Computed values

| compound | symmetry | functional | formation energy from the elements [eV/atom] |
|---|---|---|---|
| YSc2Al | P4/mmm | r²SCAN | -0.22 |
| NaTl2UCl6 | C2/m | r2SCAN+U | -1.79 |
| MgAl2Te2Se2 | P1 | r2SCAN+rVV10 | -0.91 |
| Mg2PdIn | P63/mmc | r²SCAN | -0.46 |
| SrYb2(PO4)2·2H2O | C2/m | r²SCAN | -2.35 |
| RbMnTiS3 | P-1 | r²SCAN | -1.43 |
| YScFe4 | F-43m | r²SCAN | -0.04 |
| BaMg2Ga3 | Cmcm | r²SCAN | -0.32 |
| TaNb3V4O20 | Pm | r²SCAN | -2.75 |
| CaCuRhF6 | P42nm | r²SCAN | -2.45 |
| Y3Sc2Ga3O12 | Ia-3d | r²SCAN | -3.26 |
| Pb2La4I3 | P-3m1 | r2SCAN+rVV10 | -1.26 |
| Rb2Li3Cl5 | Immm | r²SCAN | -2.10 |
| CaBiOsO6 | P-31c | r²SCAN | -1.64 |
| Hf2MoFe3 | R-3m | r²SCAN | -0.15 |
| EuHf(AsO4)2 | C2 | r²SCAN | -2.36 |
| RbPuF5 | C2/c | r²SCAN | -3.61 |
| LaAu11Ga | C2/m | r²SCAN | -0.28 |
| ZrTi2 | Cmcm | r²SCAN | 0.07 |
| full-Heusler Fe2VGe | - | r²SCAN | -0.14 |
| C18H20N2O6S2 | C2 | r2SCAN+rVV10 | -0.26 |
| Ba4CaMg | P4/mmm | r²SCAN | -0.01 |
| CsLi2ErI6 | R-3 | r2SCAN+rVV10 | -1.53 |
| NaCu2TeCl8 | P-1 | r2SCAN+rVV10 | -0.97 |
| Ca3Cd2P4 | C2/m | r²SCAN | -0.92 |
| Pr4CuO7 | C2/m | r²SCAN | -3.10 |
| Y6CTe5 | C2/m | r2SCAN+rVV10 | -1.44 |
| GdSiTe3 | R-3 | r2SCAN+rVV10 | -0.87 |
| SrTaNbIr2 | I-4m2 | r²SCAN | -0.52 |
| Y6Mg23Sn | Fm-3m | r²SCAN | -0.14 |
| Y2Al3Sn | Pmm2 | r²SCAN | -0.52 |
| Pd5Cu2Si | Pbam | r²SCAN | -0.36 |